Relaxed structures from a DFT study of an ordered monolayer of the phosphonic acid C6H2F5O3P (R-PO(OH)2 → RPO3H* + H*, R = pentafluorophenyl, H* on a surface anion) on bare wurtzite ZnO(10-10)

They can include metastable forms, forms that only their symmetry keeps from distorting, and reference structures, such as a clean host or a free molecule. Many lattices were held, and may come from another functional. Learned potentials proposed many of the starting structures, and made any amorphous part.

A slab (12 C, 10 F, 4 H, 30 O, 2 P and 24 Zn atoms), relaxed in rev-vdW-DF2 with the first 24 atoms held:
82
Lattice="-6.4513 5.1962 0 -3.2257 -5.1962 0 0 0 36" pbc="T T F"
O -4.84 -3.225 1
O -8.066 1.972 1
O -4.84 1.972 1
Zn -8.07 0.163 1.344
Zn -4.844 0.163 1.344
Zn -1.618 0.163 1.344
Zn -3.227 -2.618 1.815
Zn -6.453 2.578 1.815
Zn -3.227 2.578 1.815
O -6.457 -0.655 1.964
O -3.231 -0.655 1.964
O -6.457 4.541 1.964
O -3.223 -3.256 3.765
O -6.449 1.941 3.765
O -3.223 1.941 3.765
Zn -6.452 -0.017 3.878
Zn -3.227 -0.017 3.878
Zn -6.452 5.179 3.878
Zn -4.836 -2.64 4.675
Zn -8.061 2.556 4.675
Zn -4.836 2.556 4.675
O -8.065 -0.666 4.758
O -4.839 -0.666 4.758
O -1.613 -0.666 4.758
O -4.832 -3.239 6.59
Zn -8.055 -0.035 6.638
Zn -1.637 -0.024 6.642
O -8.068 1.947 6.601
O -4.824 1.945 6.605
Zn -4.827 -0.04 6.659
O -6.459 4.503 7.538
Zn -3.23 -2.616 7.576
O -6.454 -0.653 7.615
Zn -6.447 2.516 7.583
Zn -3.207 2.545 7.598
O -3.219 -0.631 7.658
O -3.255 -3.261 9.449
Zn -0.026 -0.018 9.356
Zn -6.399 -0.055 9.504
O -6.441 1.937 9.509
O -3.172 1.945 9.488
Zn -3.28 -0.027 9.58
O -8.096 -0.693 10.345
O -1.588 -0.727 10.389
Zn -8.091 2.462 10.449
O -4.856 -0.679 10.487
Zn -4.801 2.494 10.462
Zn -4.842 -2.637 10.577
H -1.263 -0.466 11.315
H -8.395 -0.446 11.289
H -5.224 -0.273 11.781
O -8.391 2.05 12.336
O -4.339 2.17 12.313
O -6.412 5.028 12.339
O -4.495 -3.177 12.407
O -5.703 0.063 12.692
P -3.224 -3.918 12.819
P -5.194 1.395 13.308
H -7.225 2.218 13.27
F -2.897 -0.425 13.422
O -6.393 2.195 13.879
F -7.787 -0.329 14.52
C -3.088 -3.904 14.633
C -3.2 0.07 14.647
C -4.241 0.994 14.784
F -4.866 -2.331 15.001
C -8.565 0.494 15.252
C -3.87 -3.111 15.481
F -1.446 -1.262 15.559
C -2.466 -0.394 15.73
C -4.52 1.447 16.081
F -5.495 2.343 16.337
C -8.335 0.516 16.624
C -3.678 -3.094 16.862
C -2.781 0.061 17.009
F -7.358 -0.238 17.166
C -3.805 0.985 17.187
C -2.673 -3.869 17.438
F -4.478 -2.34 17.651
F -2.076 -0.385 18.066
F -4.098 1.43 18.421
F -2.48 -3.847 18.764

A slab (12 C, 10 F, 4 H, 30 O, 2 P and 24 Zn atoms), relaxed in rev-vdW-DF2 with the first 24 atoms held:
82
Lattice="-6.4513 5.1962 0 -3.2257 -5.1962 0 0 0 36" pbc="T T F"
O -4.84 -3.225 1
O -8.066 1.972 1
O -4.84 1.972 1
Zn -8.07 0.163 1.344
Zn -4.844 0.163 1.344
Zn -1.618 0.163 1.344
Zn -3.227 -2.618 1.815
Zn -6.453 2.578 1.815
Zn -3.227 2.578 1.815
O -6.457 -0.655 1.964
O -3.231 -0.655 1.964
O -6.457 4.541 1.964
O -3.223 -3.256 3.765
O -6.449 1.941 3.765
O -3.223 1.941 3.765
Zn -6.452 -0.017 3.878
Zn -3.227 -0.017 3.878
Zn -6.452 5.179 3.878
Zn -4.836 -2.64 4.675
Zn -8.061 2.556 4.675
Zn -4.836 2.556 4.675
O -8.065 -0.666 4.758
O -4.839 -0.666 4.758
O -1.613 -0.666 4.758
O -4.842 -3.236 6.595
Zn -8.056 -0.024 6.629
Zn -4.813 -0.033 6.649
Zn -1.626 -0.02 6.638
O -8.088 1.957 6.598
O -4.824 1.95 6.613
Zn -3.245 -2.632 7.614
O -6.443 -0.674 7.572
Zn -6.462 2.545 7.566
Zn -3.208 2.524 7.639
O -6.451 4.53 7.556
O -3.212 -0.631 7.663
Zn -3.234 -5.184 9.383
Zn -6.466 -0.012 9.403
O -3.326 -3.241 9.482
Zn -3.165 0.015 9.539
O -6.512 1.953 9.459
O -3.179 1.981 9.557
O -8.079 -0.738 10.334
O -1.542 -0.744 10.429
O -4.86 -0.571 10.43
Zn -8.141 2.445 10.545
Zn -4.89 2.482 10.483
Zn -4.876 -2.578 10.801
H -8.039 -0.213 11.216
H -4.934 -0.108 11.311
H -1.318 -0.382 11.35
O -7.998 1.078 12.087
O -3.371 -2.466 12.16
O -5.141 1.526 12.206
O -6.171 -2.433 12.42
O -0.667 0.268 12.707
P -2.885 -3.778 12.801
O -3.166 0.262 13.009
P -3.835 1.677 13.005
H -2.139 0.262 13.074
F -6.05 3.42 14.203
C -2.541 -3.468 14.556
F -7.141 0.207 14.592
C -4.195 2.026 14.75
F -4.368 -1.936 14.75
C -5.233 2.879 15.133
C -7.977 1.051 15.242
C -3.341 -2.606 15.315
F -2.364 0.677 15.53
C -3.404 1.51 15.785
C -5.464 3.221 16.462
C -7.79 1.193 16.613
C -3.155 -2.427 16.684
F -6.478 4.057 16.792
C -3.612 1.836 17.122
C -2.157 -3.141 17.341
F -6.822 0.493 17.25
F -3.95 -1.581 17.373
C -4.647 2.702 17.464
F -2.813 1.326 18.079
F -1.97 -2.991 18.661
F -4.864 3.03 18.746

A slab (12 C, 10 F, 4 H, 30 O, 2 P and 24 Zn atoms), relaxed in rev-vdW-DF2 with the first 24 atoms held:
82
Lattice="9.677 0 0 0 5.1962 0 0 0 36" pbc="T T F"
O 1.611 1.972 1
O 4.837 1.972 1
O 8.062 1.972 1
Zn 1.607 0.163 1.344
Zn 4.833 0.163 1.344
Zn 8.059 0.163 1.344
Zn 3.224 2.578 1.815
Zn 6.45 2.578 1.815
Zn 9.676 2.578 1.815
O 3.22 4.541 1.964
O 6.446 4.541 1.964
O 9.671 4.541 1.964
O 0.003 1.941 3.765
O 3.228 1.941 3.765
O 6.454 1.941 3.765
Zn -0.001 5.179 3.878
Zn 3.225 5.179 3.878
Zn 6.45 5.179 3.878
Zn 1.616 2.556 4.675
Zn 4.841 2.556 4.675
Zn 8.067 2.556 4.675
O 1.612 4.53 4.758
O 4.838 4.53 4.758
O 8.064 4.53 4.758
O 1.635 1.947 6.589
O 4.871 1.95 6.608
O 8.045 1.943 6.592
Zn 1.631 5.165 6.631
Zn 8.021 5.158 6.647
Zn 4.867 5.158 6.664
Zn 0 2.529 7.54
O 9.671 4.516 7.526
Zn 6.467 2.548 7.634
Zn 3.246 2.554 7.567
O 3.231 4.543 7.601
O 6.453 4.546 7.694
O 0.012 1.914 9.418
Zn 9.671 5.148 9.362
O 3.257 1.948 9.463
O 6.502 1.944 9.539
Zn 3.233 5.175 9.476
Zn 6.431 5.166 9.609
O 1.599 4.472 10.344
O 4.791 4.518 10.448
O 8.11 4.474 10.425
Zn 1.642 2.467 10.454
Zn 4.845 2.529 10.496
Zn 8.121 2.464 10.541
H 1.291 4.731 11.289
H 8.465 4.735 11.349
H 4.542 4.76 11.538
O 1.42 2.019 12.294
O 0.084 5.051 12.32
O 8.522 2.054 12.404
O 4.98 2.331 12.384
O 4.145 5.119 12.74
P 0.166 1.301 12.804
H 7.272 1.192 12.93
O 6.561 0.484 13.077
P 5.078 1.032 13.181
C 0.227 1.336 14.614
F 1.52 3.339 14.632
F 6.347 3.28 14.629
F 8.622 4.526 14.823
C 4.823 1.477 14.918
C 0.904 2.349 15.302
C 9.276 0.358 15.396
C 5.525 2.575 15.431
F 3.329 4.886 15.431
C 4.018 0.779 15.82
C 0.961 2.387 16.693
C 9.307 0.388 16.788
C 5.415 2.98 16.756
C 3.909 1.151 17.159
F 6.07 4.074 17.198
F 1.637 3.37 17.327
C 0.313 1.409 17.442
F 8.712 4.613 17.511
C 4.599 2.264 17.629
F 3.146 0.433 18.009
F 0.359 1.443 18.781
F 4.48 2.645 18.91

A slab (12 C, 10 F, 4 H, 30 O, 2 P and 24 Zn atoms), relaxed in rev-vdW-DF2 with the first 24 atoms held:
82
Lattice="9.677 0 0 0 5.1962 0 0 0 36" pbc="T T F"
O 1.611 1.972 1
O 4.837 1.972 1
O 8.062 1.972 1
Zn 1.607 0.163 1.344
Zn 4.833 0.163 1.344
Zn 8.059 0.163 1.344
Zn 3.224 2.578 1.815
Zn 6.45 2.578 1.815
Zn 9.676 2.578 1.815
O 3.22 4.541 1.964
O 6.446 4.541 1.964
O 9.671 4.541 1.964
O 0.003 1.941 3.765
O 3.228 1.941 3.765
O 6.454 1.941 3.765
Zn -0.001 5.179 3.878
Zn 3.225 5.179 3.878
Zn 6.45 5.179 3.878
Zn 1.616 2.556 4.675
Zn 4.841 2.556 4.675
Zn 8.067 2.556 4.675
O 1.612 4.53 4.758
O 4.838 4.53 4.758
O 8.064 4.53 4.758
O 4.853 1.947 6.594
O 1.622 1.95 6.602
O 8.074 1.966 6.617
Zn 1.604 5.168 6.63
Zn 4.845 5.163 6.642
Zn 8.056 5.179 6.638
Zn 0.023 2.549 7.607
Zn 3.244 2.517 7.618
Zn 6.445 2.551 7.613
O 3.217 4.51 7.552
O 6.458 4.549 7.616
O 9.668 4.544 7.598
Zn 0.02 0.003 9.439
Zn 3.178 5.153 9.393
Zn 6.422 0.027 9.465
O 3.275 1.911 9.493
O 0.065 1.967 9.521
O 6.439 1.985 9.511
O 4.805 4.538 10.333
O 1.579 4.422 10.387
O 8.071 4.541 10.43
Zn 8.089 2.517 10.481
Zn 1.693 2.431 10.656
Zn 4.823 2.554 10.719
H 1.615 4.938 11.276
H 4.616 4.916 11.267
H 8.112 4.987 11.32
O 1.648 0.971 12.22
O 8.26 1.533 12.193
O 3.296 2.779 12.199
O 6.088 2.812 12.294
O 4.148 0.398 12.549
P 3.016 1.394 12.823
P 7.045 1.916 13.065
F 9.088 4.073 13.106
H 5.435 0.444 13.273
O 6.399 0.614 13.634
C 8.511 3.897 14.323
F 1.638 3.494 14.447
C 7.584 2.869 14.507
C 2.909 1.497 14.633
F 0.04 0.6 15.103
F 4.178 4.689 15.067
C 2.207 2.547 15.229
C 8.835 4.8 15.324
C 3.479 0.564 15.509
C 6.987 2.789 15.771
F 6.059 1.844 16.054
C 2.056 2.671 16.604
C 8.224 4.69 16.57
C 7.299 3.676 16.799
C 3.369 0.681 16.893
F 1.345 3.693 17.134
C 2.647 1.733 17.447
F 8.532 0.369 17.543
F 3.957 4.966 17.696
F 6.71 3.56 18.004
F 2.519 1.845 18.777

A slab (6 C, 5 F, 2 H, 19 O, 1 P and 16 Zn atoms), relaxed in rev-vdW-DF2 with the first 16 atoms held:
49
Lattice="-3.2257 5.1962 0 -3.2257 -5.1962 0 0 0 36" pbc="T T F"
O -4.84 1.972 1
O -1.615 1.972 1
Zn -4.844 0.163 1.344
Zn -1.618 0.163 1.344
Zn -3.227 -2.618 1.815
Zn -3.227 2.578 1.815
O -3.231 -0.655 1.964
O -3.231 4.541 1.964
O -3.223 -3.255 3.765
O -3.223 1.941 3.765
Zn -3.227 -0.017 3.878
Zn -3.227 5.179 3.878
Zn -4.836 2.556 4.675
Zn -1.61 2.556 4.675
O -4.839 -0.666 4.758
O -1.613 -0.666 4.758
Zn -4.837 -0.034 6.641
O -4.848 1.948 6.594
O -1.61 1.95 6.599
Zn -1.608 -0.032 6.652
Zn -3.228 -2.673 7.609
O -3.223 -0.682 7.584
Zn -3.231 2.568 7.558
O -3.22 4.561 7.627
Zn -3.302 -0.035 9.435
O -3.264 1.94 9.426
O -3.225 -3.255 9.532
Zn -6.353 -0.043 9.524
O -1.619 -0.653 10.377
O -4.805 -0.725 10.491
Zn -4.845 2.528 10.493
Zn -1.66 2.523 10.492
H -1.658 -0.2 11.263
H -4.354 -0.41 11.829
O -1.98 1.42 12.105
O -4.4 2.265 12.355
O -3.84 -0.197 12.748
P -3.338 1.278 12.838
F -3.088 3.957 14.164
C -3.011 1.602 14.585
C -2.893 2.93 15.02
F -2.816 -0.71 15.206
C -2.761 0.601 15.533
C -2.556 3.253 16.33
F -5.669 -0.651 16.708
C -2.429 0.903 16.852
C -2.324 2.234 17.252
F -2.202 -0.086 17.74
F -1.996 2.535 18.519

A slab (6 C, 5 F, 2 H, 19 O, 1 P and 16 Zn atoms), relaxed in rev-vdW-DF2 with the first 16 atoms held:
49
Lattice="6.4513 0 0 0 5.1962 0 0 0 36" pbc="T T F"
O 1.611 1.972 1
O 4.837 1.972 1
Zn 1.607 0.163 1.344
Zn 4.833 0.163 1.344
Zn 3.224 2.578 1.815
Zn 6.45 2.578 1.815
O 3.22 4.541 1.964
O 6.446 4.541 1.964
O 0.003 1.941 3.765
O 3.228 1.941 3.765
Zn 3.225 5.179 3.878
Zn 6.45 5.179 3.878
Zn 1.616 2.556 4.675
Zn 4.841 2.556 4.675
O 1.612 4.53 4.758
O 4.838 4.53 4.758
O 4.87 1.95 6.597
O 1.588 1.95 6.597
Zn 1.579 5.165 6.645
Zn 4.879 5.164 6.645
Zn 3.229 2.534 7.539
O 3.228 4.522 7.523
Zn 0.003 2.559 7.628
O 0.004 4.556 7.691
O 3.231 1.925 9.414
Zn 3.231 5.158 9.356
O 0.003 1.961 9.537
Zn 0.005 5.186 9.595
O 1.659 4.49 10.413
O 4.803 4.491 10.412
Zn 1.641 2.476 10.521
Zn 4.818 2.479 10.523
H 2.042 4.753 11.342
H 4.416 4.758 11.341
O 3.242 5.071 12.318
O 1.934 2.043 12.351
O 4.527 2.05 12.356
P 3.234 1.338 12.801
C 3.2 1.365 14.611
F 1.675 4.718 14.633
F 4.652 3.265 14.812
C 2.412 0.437 15.303
C 3.9 2.301 15.382
C 2.343 0.41 16.693
C 3.837 2.298 16.775
F 1.585 4.685 17.325
C 3.062 1.347 17.434
F 4.512 3.225 17.49
F 3.001 1.337 18.775

A slab (6 C, 5 F, 2 H, 19 O, 1 P and 16 Zn atoms), relaxed in rev-vdW-DF2 with the first 16 atoms held:
49
Lattice="-3.2257 5.1962 0 -3.2257 -5.1962 0 0 0 36" pbc="T T F"
O -4.84 1.972 1
O -1.615 1.972 1
Zn -4.844 0.163 1.344
Zn -1.618 0.163 1.344
Zn -3.227 -2.618 1.815
Zn -3.227 2.578 1.815
O -3.231 -0.655 1.964
O -3.231 4.541 1.964
O -3.223 -3.255 3.765
O -3.223 1.941 3.765
Zn -3.227 -0.017 3.878
Zn -3.227 5.179 3.878
Zn -4.836 2.556 4.675
Zn -1.61 2.556 4.675
O -4.839 -0.666 4.758
O -1.613 -0.666 4.758
Zn -4.836 -0.034 6.642
O -4.848 1.949 6.594
O -1.611 1.951 6.598
Zn -1.608 -0.031 6.652
Zn -3.228 -2.672 7.607
O -3.222 -0.681 7.586
Zn -3.231 2.571 7.556
O -3.22 4.564 7.628
Zn -3.303 -0.032 9.438
O -3.266 1.944 9.423
O -3.229 -3.253 9.529
Zn -6.35 -0.04 9.527
O -1.617 -0.649 10.38
O -4.804 -0.721 10.494
Zn -4.848 2.533 10.487
Zn -1.662 2.528 10.488
H -1.657 -0.2 11.268
H -4.349 -0.41 11.852
O -1.991 1.434 12.105
O -4.422 2.256 12.349
O -3.835 -0.195 12.763
P -3.347 1.287 12.84
F -3.127 3.981 14.133
C -3.029 1.632 14.583
C -2.929 2.967 15.003
F -2.821 -0.669 15.237
C -2.777 0.646 15.546
C -2.606 3.31 16.312
F -5.736 -0.59 16.677
C -2.458 0.967 16.864
C -2.37 2.304 17.248
F -2.228 -0.008 17.765
F -2.057 2.623 18.514

A slab (6 C, 5 F, 2 H, 19 O, 1 P and 16 Zn atoms), relaxed in rev-vdW-DF2 with the first 16 atoms held:
49
Lattice="-3.2257 5.1962 0 -3.2257 -5.1962 0 0 0 36" pbc="T T F"
O -4.84 1.972 1
O -1.615 1.972 1
Zn -4.844 0.163 1.344
Zn -1.618 0.163 1.344
Zn -3.227 -2.618 1.815
Zn -3.227 2.578 1.815
O -3.231 -0.655 1.964
O -3.231 4.541 1.964
O -3.223 -3.255 3.765
O -3.223 1.941 3.765
Zn -3.227 -0.017 3.878
Zn -3.227 5.179 3.878
Zn -4.836 2.556 4.675
Zn -1.61 2.556 4.675
O -4.839 -0.666 4.758
O -1.613 -0.666 4.758
Zn -4.824 -0.034 6.646
Zn -1.629 -0.033 6.646
O -4.839 1.949 6.595
O -1.613 1.949 6.596
O -3.227 4.5 7.549
Zn -3.226 -2.615 7.563
Zn -3.226 2.51 7.604
O -3.226 -0.623 7.671
O -3.225 -3.256 9.425
Zn -3.226 5.174 9.369
O -3.226 1.938 9.518
Zn -3.226 -0.031 9.589
O -4.885 -0.712 10.414
O -1.567 -0.712 10.414
Zn -4.85 2.469 10.524
Zn -1.601 2.47 10.52
H -1.207 -0.456 11.349
H -5.248 -0.456 11.35
O -5.164 2.027 12.345
O -1.297 2.016 12.339
O -3.222 5.035 12.354
P -3.229 -3.888 12.802
F -3.253 -1.371 14.372
C -3.236 -3.749 14.605
F -3.219 4.284 15.045
C -3.247 -2.466 15.168
C -3.23 -4.833 15.489
C -3.253 -2.259 16.542
C -3.236 -4.649 16.871
F -3.262 -1.007 17.049
C -3.247 -3.36 17.4
F -3.23 4.677 17.697
F -3.25 -3.175 18.73

A slab (12 C, 10 F, 4 H, 46 O, 2 P and 40 Zn atoms), relaxed in rev-vdW-DF2 with the first 40 atoms held:
114
Lattice="3.2257 10.3924 0 -6.4513 5.1962 0 0 0 36" pbc="T T F"
O -1.615 1.972 1
O -4.84 7.168 1
O -1.615 7.168 1
O 1.611 7.168 1
O -1.615 12.364 1
Zn -4.844 5.359 1.344
Zn -1.618 5.359 1.344
Zn 1.607 5.359 1.344
Zn -1.618 10.555 1.344
Zn 1.607 10.555 1.344
Zn -0.001 2.578 1.815
Zn -3.227 7.774 1.815
Zn -0.001 7.774 1.815
Zn -3.227 12.97 1.815
Zn -0.001 12.97 1.815
O -3.231 4.541 1.964
O -0.005 4.541 1.964
O -3.231 9.737 1.964
O -0.005 9.737 1.964
O -3.231 14.933 1.964
O 0.003 1.941 3.765
O -3.223 7.137 3.765
O 0.003 7.137 3.765
O -3.223 12.333 3.765
O 0.003 12.333 3.765
Zn -3.227 5.179 3.878
Zn -0.001 5.179 3.878
Zn -3.227 10.376 3.878
Zn -0.001 10.376 3.878
Zn -3.227 15.572 3.878
Zn -1.61 2.556 4.675
Zn -4.836 7.752 4.675
Zn -1.61 7.752 4.675
Zn 1.616 7.752 4.675
Zn -1.61 12.948 4.675
O -4.839 4.53 4.758
O -1.613 4.53 4.758
O -4.839 9.726 4.758
O -1.613 9.726 4.758
O 1.612 9.726 4.758
O -1.619 1.951 6.624
Zn -4.836 5.157 6.648
Zn 1.596 5.182 6.641
O -4.836 7.138 6.582
O -1.58 7.135 6.595
O 1.604 7.16 6.596
Zn -1.602 10.36 6.647
O -1.623 12.34 6.586
Zn -1.602 5.147 6.656
Zn 1.591 10.349 6.662
Zn -3.21 7.751 7.523
Zn 0.025 2.543 7.568
O -3.229 4.517 7.595
O 0.014 4.531 7.627
Zn 0.013 7.76 7.617
O -3.233 9.736 7.574
Zn -0.034 12.921 7.585
Zn -3.232 12.965 7.569
O -3.223 14.954 7.603
O -0.021 9.753 7.657
O -3.225 7.165 9.399
Zn -3.229 10.391 9.413
O -3.204 12.345 9.434
O 0.037 1.918 9.503
Zn -3.151 5.195 9.462
Zn -0.059 5.171 9.526
O 0.042 7.141 9.515
Zn 3.127 10.314 9.511
O -0.067 12.311 9.531
Zn 0.054 10.313 9.597
Zn -1.622 2.672 10.145
O -1.63 4.519 10.428
O -4.818 4.553 10.408
Zn -1.601 7.658 10.43
O -4.832 9.665 10.424
Zn -4.801 7.676 10.499
O -1.664 9.694 10.455
O 1.617 9.692 10.481
Zn -1.657 12.925 10.536
Zn 1.651 7.791 10.569
H -4.778 4.998 11.294
H -4.767 10.22 11.267
H -1.841 9.92 11.432
O 1.988 6.506 12.021
O -4.411 6.676 12.142
O -1.883 7.197 12.272
O -2.137 12.723 12.404
O -2.578 10.256 12.895
P -3.158 11.668 12.88
P -3.172 6.945 13.034
F -0.728 4.987 13.33
F 1.517 8.775 13.625
H -3.089 9.009 13.692
C -1.828 4.656 14.037
C -2.981 5.456 14.041
O -3.451 8.109 14.042
C -3.707 12.138 14.545
F -0.637 2.723 14.745
C 1.856 8.016 14.694
C -1.752 3.479 14.783
C -4.042 5.034 14.853
F -5.183 5.754 14.905
C -2.823 3.094 15.587
C -3.97 3.886 15.633
F -2.479 10.42 15.676
C -3.373 11.431 15.706
C 1.292 8.354 15.919
F 0.437 9.388 16.024
F 0.478 12.371 16.328
F -1.768 13.93 16.44
C -3.928 11.745 16.945
C 1.626 7.608 17.05
F -3.581 11.049 18.046
F 1.096 7.925 18.244

A slab (12 C, 10 F, 4 H, 46 O, 2 P and 40 Zn atoms), relaxed in rev-vdW-DF2 with the first 40 atoms held:
114
Lattice="-12.9026 5.1962 0 -3.2257 -5.1962 0 0 0 36" pbc="T T F"
O -8.066 -3.225 1
O -4.84 -3.225 1
O -14.517 1.971 1
O -11.291 1.972 1
O -8.066 1.972 1
Zn -14.521 0.163 1.344
Zn -11.295 0.163 1.344
Zn -8.07 0.163 1.344
Zn -4.844 0.163 1.344
Zn -1.618 0.163 1.344
Zn -6.453 -2.618 1.815
Zn -3.227 -2.618 1.815
Zn -12.904 2.578 1.815
Zn -9.678 2.578 1.815
Zn -6.453 2.578 1.815
O -12.908 -0.656 1.964
O -9.682 -0.656 1.964
O -6.457 -0.656 1.964
O -3.231 -0.656 1.964
O -12.908 4.541 1.964
O -6.449 -3.256 3.765
O -3.223 -3.256 3.765
O -12.9 1.941 3.765
O -9.674 1.941 3.765
O -6.449 1.941 3.765
Zn -12.903 -0.017 3.878
Zn -9.678 -0.017 3.878
Zn -6.452 -0.017 3.878
Zn -3.227 -0.017 3.878
Zn -12.903 5.179 3.878
Zn -8.061 -2.64 4.675
Zn -4.836 -2.64 4.675
Zn -14.513 2.556 4.675
Zn -11.287 2.556 4.675
Zn -8.061 2.556 4.675
O -11.29 -0.666 4.758
O -8.065 -0.666 4.758
O -4.839 -0.666 4.758
O -1.613 -0.666 4.758
O -11.29 4.53 4.758
O -8.053 -3.234 6.593
O -4.83 -3.241 6.592
Zn -14.514 -0.024 6.646
Zn -4.84 -0.021 6.644
Zn -1.615 -0.022 6.636
O -11.295 1.925 6.581
O -14.519 1.952 6.594
O -8.049 1.957 6.623
Zn -11.277 -0.065 6.658
Zn -8.081 -0.037 6.667
Zn -12.9 2.583 7.534
Zn -3.226 -2.656 7.593
Zn -6.44 -2.614 7.569
O -12.911 -0.696 7.588
O -3.224 -0.669 7.58
O -6.443 -0.627 7.602
Zn -9.701 2.507 7.568
Zn -6.412 2.566 7.594
O -12.904 4.568 7.609
O -9.687 -0.639 7.669
O -6.41 -3.237 9.434
Zn -12.831 0.009 9.418
Zn -3.154 -0.004 9.426
O -12.869 1.97 9.405
O -3.229 -3.247 9.509
Zn -6.551 -0.051 9.51
Zn -0.096 -0.029 9.5
O -9.714 1.932 9.519
O -6.393 1.935 9.522
Zn -9.654 -0.079 9.65
Zn -8.044 2.662 10.148
O -14.508 -0.64 10.359
O -4.814 -0.626 10.378
Zn -4.825 -2.637 10.475
O -11.347 -0.666 10.514
O -8.055 -0.699 10.476
O -1.639 -0.717 10.461
Zn -14.483 2.537 10.455
Zn -11.307 2.551 10.486
Zn -7.987 -2.604 10.56
H -14.477 -0.175 11.241
H -4.784 -0.188 11.27
H -2.074 -0.409 11.763
H -11.813 -0.38 11.922
O -14.159 1.418 12.056
O -4.432 1.466 12.162
O -5.228 -2.915 12.339
O -11.758 2.304 12.35
O -2.578 -0.193 12.699
P -6.277 -3.907 12.836
O -12.297 -0.143 12.829
P -12.827 1.33 12.841
F -13.033 4.065 14.083
C -6.456 -3.677 14.621
F -5.305 0.331 14.618
C -13.245 1.725 14.552
F -4.344 -2.551 14.869
C -13.352 3.07 14.937
F -13.596 -0.554 15.206
C -4.34 0.995 15.296
C -5.485 -3.038 15.404
C -13.632 0.764 15.496
C -13.806 3.441 16.198
F -1.001 -0.451 16.533
C -4.499 1.115 16.673
C -5.625 -2.905 16.784
C -14.079 1.117 16.768
C -14.168 2.462 17.121
F -5.587 0.603 17.285
C -6.747 -3.428 17.422
F -4.654 -2.306 17.507
F -14.427 0.164 17.656
F -1.696 -2.382 18.342
F -6.883 -3.311 18.753

A slab (12 C, 10 F, 4 H, 46 O, 2 P and 40 Zn atoms), relaxed in rev-vdW-DF2 with the first 40 atoms held:
114
Lattice="3.2257 10.3924 0 -6.4513 5.1962 0 0 0 36" pbc="T T F"
O -1.615 1.972 1
O -4.84 7.168 1
O -1.615 7.168 1
O 1.611 7.168 1
O -1.615 12.364 1
Zn -4.844 5.359 1.344
Zn -1.618 5.359 1.344
Zn 1.607 5.359 1.344
Zn -1.618 10.555 1.344
Zn 1.607 10.555 1.344
Zn -0.001 2.578 1.815
Zn -3.227 7.774 1.815
Zn -0.001 7.774 1.815
Zn -3.227 12.97 1.815
Zn -0.001 12.97 1.815
O -3.231 4.541 1.964
O -0.005 4.541 1.964
O -3.231 9.737 1.964
O -0.005 9.737 1.964
O -3.231 14.933 1.964
O 0.003 1.941 3.765
O -3.223 7.137 3.765
O 0.003 7.137 3.765
O -3.223 12.333 3.765
O 0.003 12.333 3.765
Zn -3.227 5.179 3.878
Zn -0.001 5.179 3.878
Zn -3.227 10.376 3.878
Zn -0.001 10.376 3.878
Zn -3.227 15.572 3.878
Zn -1.61 2.556 4.675
Zn -4.836 7.752 4.675
Zn -1.61 7.752 4.675
Zn 1.616 7.752 4.675
Zn -1.61 12.948 4.675
O -4.839 4.53 4.758
O -1.613 4.53 4.758
O -4.839 9.726 4.758
O -1.613 9.726 4.758
O 1.612 9.726 4.758
O -1.62 1.951 6.622
Zn -4.835 5.158 6.648
Zn 1.597 5.182 6.641
O -4.835 7.139 6.582
O -1.58 7.136 6.595
O 1.601 7.16 6.597
Zn -1.604 10.36 6.647
O -1.624 12.34 6.586
Zn -1.601 5.149 6.656
Zn 1.588 10.349 6.663
Zn -3.21 7.751 7.525
Zn 0.024 2.545 7.566
O -3.227 4.519 7.596
O 0.015 4.533 7.629
Zn 0.011 7.76 7.622
O -3.234 9.737 7.578
Zn -0.035 12.924 7.582
Zn -3.234 12.966 7.567
O -3.224 14.954 7.599
O -0.024 9.753 7.657
O -3.223 7.169 9.403
Zn -3.229 10.388 9.419
O -3.207 12.34 9.43
O 0.033 1.921 9.499
Zn -3.147 5.199 9.464
Zn -0.056 5.173 9.529
O 0.037 7.144 9.522
Zn 3.127 10.317 9.507
O -0.065 12.311 9.526
Zn 0.051 10.314 9.597
Zn -1.624 2.677 10.145
O -1.626 4.524 10.434
O -4.818 4.553 10.397
Zn -1.603 7.656 10.446
O -4.831 9.665 10.434
Zn -4.807 7.674 10.497
O -1.665 9.697 10.469
O 1.615 9.693 10.472
Zn -1.657 12.926 10.525
Zn 1.654 7.792 10.568
H -4.78 4.995 11.285
H -4.767 10.219 11.276
H -1.834 9.929 11.443
O 1.994 6.516 12.027
O -4.43 6.656 12.133
O -1.91 7.207 12.288
O -2.126 12.733 12.392
O -2.575 10.283 12.937
P -3.152 11.694 12.889
P -3.208 6.96 13.037
F -0.724 5.078 13.462
F 1.741 8.955 13.528
H -3.13 9.044 13.672
O -3.521 8.145 14.007
C -3.01 5.505 14.093
C -1.827 4.753 14.169
C -3.705 12.23 14.533
C 1.959 8.19 14.626
C -4.079 5.087 14.897
F -5.249 5.763 14.875
F -0.573 2.932 15.045
C -1.722 3.633 14.996
C -3.984 3.991 15.746
F -2.713 10.416 15.742
C -3.498 11.514 15.717
C -2.802 3.254 15.791
C 1.37 8.602 15.815
F 0.617 9.717 15.862
F -1.795 14.034 16.537
F -2.701 2.196 16.609
C -4.081 11.902 16.923
C 1.571 7.846 16.97
F -3.862 11.191 18.047
F 1.006 8.226 18.129
